Calculated properties

- ordered FeGe₀.₅Si₀.₅ (space group #4), (100) face, t_film = 4.6 Å: DFT (PBE) vacuum work function 4.47 eV
- InGaO₃ (space group #194), neutral antisite indium on the gallium sublattice, supercell size: 30 atoms: DFT (PBE) average displacement of first-nearest-neighbor atoms away from the defect site 0.134 Å, largest displacement magnitude among host-lattice atoms 0.149 Å